At the r2SCAN meta-GGA level, Zr3NiIr2Zn2Al (Amm2) shows a plasma frequency of 3.65 eV, a rms Fermi velocity of 3.35 ×10⁵ m/s, a resistivity times mean free path of 14.5 ×10⁻¹⁶ Ω m², a lowest plasma frequency of 2.56 eV, a highest plasma frequency of 5.14 eV and a resistivity times mean free path along best axis of 8.24 ×10⁻¹⁶ Ω m². At the r2SCAN meta-GGA level, AgSnSeF (P4/nmm) shows a hole mass (in the ab plane) of 0.38 m_e and a hole mass (along c) of 22 m_e. At the r2SCAN meta-GGA level, Ta3Co (Pm-3n) shows a theoretical band gap of 0.0 eV. According to r2SCAN+rVV10, Cs2Li3I5 (C2/m) has a field gradient Vzz (Cs) of -3.47 ×10²¹ V/m², a field gradient's asymmetry (Cs) of 0.77, a quadrupole coupling size (Cs) of 0.288 MHz and a highest NQR line (Cs) of 0.058 MHz.